DFT results

[r2SCAN meta-GGA] CoCuBe2 (310) surface (P4/mmm): surface energy σ = 2.61 J m-2
[the study of doping limits (r²SCAN, against HSE06's band edges)] dicalcium silicide (Fm-3m): p-type Fermi-level pinning energy above the valence-band maximum = 0.53 eV, n-type doping limit below the CBM = -1.13 eV